DFT results

PBEsol gives intermetallic ScNbCo4 (F-43m, No. 216) a frequency of the lowest Γ-point optical mode (negative values denote imaginary frequencies) of 80.29 cm-1.

r²SCAN predicts that LiCd2AlO4 (I-42m) (remark: doubtful) has a mh* (harmonic average over directions) of 2.984 mₑ.

MVS gives Mg6GeO8 (Fm-3m, No. 225) a conduction-band effective mass of 0.37 mₑ.

r²SCAN predicts that LiNbO3-type SnZnO3 (+1.5% uniaxial deformation along [1-100]) has an ε(0) of 16.3.

AM05 predicts that intermetallic SrCaZn (P4/nmm, No. 129) has a cell volume per atom of 33.9 A^3/atom.

DD-RSH-CAM gives BaGa2B2O7 (R32) (on the lattice of SrGa2B2O7) a calculated lowest direct bandgap of 8.710 eV.

AK13 gives ordered Mg0.25Hg0.25Zn0.5Se (I-42m, No. 121) a conduction-band effective mass of 0.26 mₑ.

r2SCAN+D3(BJ) gives LuAuSi (P63/mmc) (on the lattice of LaAuSi) a density of states within about 0.2 eV of the Fermi energy of 0.414 states/eV per atom.

As measured, V2O4 (P21/c) has a formation enthalpy of -342 kcal/mol, or -2.47 eV/atom (298 K). PBEsol gives the vanadium oxide VO2 (P6_3mc, No. 186) (remark: doubtful: it includes the strain energy of another functional's geometry) a formation energy from the elements of -2.25 eV per atom.

r2SCAN+rVV10 gives CdTlFBr2 (P2_1/m, No. 11) (biaxially strained by +1% in the (001) plane, cell otherwise fixed) a frequency of the lowest Γ-point optical mode (negative values denote imaginary frequencies) of 35.05 cm-1.

r²SCAN predicts that IrRbNaKH6 (F-43m, No. 216) has a frequency of the lowest Γ-point optical mode (negative values denote imaginary frequencies) of -299.0 cm-1, a mean clamped-ion dielectric constant of 3.241, a n_avg (long-wavelength limit, mean over directions) of 1.800 and a birefringence Δn (ne − no) of 0.000.

HSE06 predicts that the silver mercury bismuth fluoride AgHgBiF6 (P3, No. 143) has a calculated lowest direct bandgap of 3.769 eV.

r²SCAN predicts that CsScS2 (P63/mmc) has a conduction-band effective mass of 0.58 mₑ.

PBEsol predicts that ordered In0.5Al0.5P0.75As0.25 (Cmm2, No. 35) has a cell volume per atom of 23.4 A^3/atom.

PBEsol gives AlCdNO (Pmc2_1, No. 26) (remark: without LO-TO splitting) an ω_max(Γ) of 734 cm-1.

r2SCAN+D3(BJ)-ATM gives the magnesium bismuth oxide MgBi2O4 (C2/m, No. 12) an ε(0) of 27.7.